- cubic Ag7Li (Fm-3m), -1.6% uniaxial strain along [110]: LDA density of states within about 0.2 eV of the Fermi level 0.273 states/eV per atom, energy relative to the unstrained cell 1.720 meV/atom, uniaxial stress, positive in tension -1.986 GPa